Simulation summary

r2SCAN+rVV10 run on monoclinic In2GaBi (space group No. 11) finished: computed VBM–CBM gap = 0.00 eV
r2SCAN run on orthorhombic Y2In3Sn (space group No. 25) finished: computed VBM–CBM gap = 0.00 eV
r2SCAN run on cubic ScNi4Pt (space group No. 216) finished: computed VBM–CBM gap = 0.00 eV
r2SCAN run on tetragonal Ti2Ru (space group No. 139) finished: computed VBM–CBM gap = 0.00 eV
HSE06 run on orthorhombic Li2CdGeF8 (space group No. 65) finished: computed VBM–CBM gap = 6.39 eV
HSE06 run on orthorhombic LaCrS3 (space group No. 62) finished: computed VBM–CBM gap = 1.06 eV
HSE06 run on Sr2ZrNbO6 (space group P4/mmm) finished: computed VBM–CBM gap = 0.00 eV
HSE06 run on orthorhombic sodium iodate (NaIO3) (space group No. 62) finished: computed VBM–CBM gap = 5.11 eV
HSE06 run on cubic LiVRuSi (space group No. 216) finished: computed VBM–CBM gap = 0.98 eV
HSE06 run on Yb2MnSe4 (space group Fd-3m) finished: computed VBM–CBM gap = 1.13 eV
HSE06 run on monoclinic SrMoF6 (space group No. 12) finished: computed VBM–CBM gap = 2.28 eV
HSE06 run on tetragonal barium diselenide (BaSe2) (space group No. 139) finished: computed VBM–CBM gap = 1.98 eV